First-principles data

PET-OMat-S (machine-learned potential) predicts that hexagonal Fe2 Ni7 (P-62m, no. 189) (remark: without LO-TO splitting) has a highest zone-center phonon of 290 cm⁻¹.